Q: What does r²SCAN give for Pb3Nb2O8 in C2?
A: The Nb-site bond length averaged over the 4 nearest neighbours is 1.859 Å.